hafnium zirconate in P2$_{1}$, monoclinic, interstitial Cr atom, chemically ordered alloy / DD-RSH-CAM / distance from the Cr atom to its nearest neighbour, O (charge +5) 1.66 Å / distance from the Cr atom to its nearest neighbour, O (charge +4) 1.81 Å / distance from the Cr atom to its nearest neighbour, O (charge +3) 1.90 Å / distance from the Cr atom to its nearest neighbour, O (charge +2) 1.91 Å / distance from the Cr atom to its nearest neighbour, O (charge +1) 1.93 Å / distance from the Cr atom to its nearest neighbour, O (charge 0) 1.94 Å